First-principles data

Fe5Li in P4/mmm by PBEsol+SOC → magnetic moment per atom 2.06 μB per atom
Ta2GaC in R3m by MACE-MPA-0 (machine-learned potential) → compression modulus 195 GPa
Sc2Pd2Zn in Immm, on the lattice of Sc2Ni2Zn by optB88-vdW → electronic DOS in a window of about ±0.2 eV centered on the Fermi energy 0.669 states/eV per atom
Au4CuSn3 in Pmm2 by HSE06 hybrid DFT (remark: without LO-TO splitting) → top zone-centre optical mode 178 cm-1
Ti2Rh2CoNi3 in Fmmm by MACE-MPA-0 (machine-learned potential) → compression modulus 202 GPa
CrWCu8 in P2/m by r2SCAN+rVV10 → V/N 11.9 Å³ per atom
LuO2 in C2/m by DFT (PBEsol) (remark: without LO-TO splitting) → top zone-centre optical mode 894 cm-1
Pb4SnSTe4 in R-3m, +2% biaxial strain in the (10-10) plane by r2SCAN+rVV10 → computed band gap Eg 0.33 eV
SrMg5Te6 in C2/m by HSE06 hybrid DFT → computed smallest direct gap 2.048 eV
BeCd4S4Se in R3m by MACE-MPA-0 (machine-learned potential) → formation energy -0.62 eV/atom
In5Ga2P3Sb4 in R3m by DFT-LDA → computed band gap Eg 0.00 eV
BeZn2STe2 in P6_3mc by PET-OMat-S+D3(BJ) (machine-learned potential) → shear modulus (VRH average) 28.55 GPa, E_VRH 73.62 GPa, C11 96.46 GPa, C12 39.41 GPa, C13 31.24 GPa, C33 130.1 GPa
V4SiTe8 in F-43m by DFT (PBEsol) → a-axis lattice constant 10.74 Å, theoretical density 6.714 g/cm^3, average nearest-neighbour interatomic distance 2.584 Å
Ca3Sn2PbTe6 in C2/m by HSE06 hybrid DFT → V/N 32.8 Å³ per atom
MgCd2WO6 in R3 by LMBJ (remark: doubtful) → electron effective mass m* 1.72 m0
Cu2As in Fm-3m by HSE12 → min. optical phonon freq. at Γ (imag. as negative) 123.9 cm-1